wurtzite BeTe [P63mc] | RPA@r2SCAN | enthalpy of formation: -0.56 eV atom⁻¹
V₇Al [Cmmm] | PBEsol | Debye temperature from elastic constants: 374.7 K
Mg₂AuIn [P4/mmm] | PET-OMAD-S (machine-learned potential) | elastic stiffness coefficient c44: 29.58 GPa | ν (Hill average): 0.342 | polycrystalline longitudinal sound velocity: 3.489 km/s | aggregate shear-wave velocity VS: 1.710 km/s | Debye temperature from elastic constants: 213.4 K
InSnS3 [P-31m] | SevenNet-l3i5 (machine-learned potential) (remark: doubtful: it includes the strain energy of another functional's geometry) | enthalpy of formation: -0.33 eV atom⁻¹
LaYO₃ [P3̄m1], superlattice with a 2 + 2 repeat | BEEF-vdW | volume per atom: 15.4 Å³ per atom
SrMg₇O₈ [P3m1] | r2SCAN0+SOC | volume per atom: 12.6 Å³ per atom
HgZn₇S₆Te₂ [P3m1] | PET-OMat-S+D3(BJ) (machine-learned potential) | elastic stiffness coefficient c44: 21.18 GPa | ν (Hill average): 0.321 | polycrystalline longitudinal sound velocity: 4.309 km/s | aggregate shear-wave velocity VS: 2.211 km/s | Debye temperature from elastic constants: 261.9 K
CdZnS₂ [Pmn2₁] | PBEsol | calculated electronic band gap: 1.38 eV